Simulation summary

crystal & space group & method & remark & net magnetic moment μ [μB/atom] \\
\hline
RhC$_{4}$N$_{3}$ & Fmmm & r²SCAN+rVV10 & - & 0.00 \\
InAl4P5 & Pna21 & r²SCANh & - & 0.00 \\
Na11Pd2Au7 & Cm & r2SCAN meta-GGA & - & 0.00 \\
francium thallium lutetium selenide (FrTlLu$_{2}$Se$_{4}$) & P$\bar{6}$m2 & HSEsol & - & 0.00 \\
Pt₆Ni₄LaSr & P6/mmm & r2SCAN meta-GGA & - & 0.01 \\
rubidium bismuth bromide (Rb$_{3}$BiBr$_{6}$) & R$\bar{3}$c & DFT (PBE) & - & 0.00 \\
cesium aluminum molybdenum oxide (CsAlMo$_{2}$O$_{8}$) & P$\bar{3}$m1 & DFT (PBE) & - & 0.00 \\
manganese scandium oxide (MnScO$_{3}$) & P6$_{3}$/mmc & r²SCAN+U & the magnetic order is undecided & 0.00 \\
MnGeN$_{2}$ & Pna2$_{1}$ & DFT (PBEsol) & - & 0.00 \\
W-Mo-Ru compound WMoRu$_{2}$ & Pmm2 & r2SCAN meta-GGA & - & 0.00 \\
CuCoO(AsO$_{4}$) & C2/c & r2SCAN meta-GGA & - & 0.00 \\
YAs$_{2}$P$_{3}$ & P2$_{1}$/m & r2SCAN meta-GGA & - & 0.00 \\